r²SCAN predicts that Cs$_2$PdS (Cmcm) has a formation enthalpy of -0.85 eV per atom.
r²SCAN gives the (10$\bar{1}$2) face of K$_2$Al$_2$Sb$_2$O$_9$ (P$\bar{3}$c1) (remark: perhaps lowered by a distortion) a surface formation energy of 0.91 J m⁻².